Simulation summary

gaseous GeCl2(OMe) (name: dichloro(methoxo)germanium) was studied in ωB97X-D3(BJ), where its methoxido ligand spin population from Hirshfeld analysis equals 0.14.